Calculated properties

* rhombohedral La8P3NSe4 [#166]: r2SCAN+rVV10 volume 26.7 Å³ per atom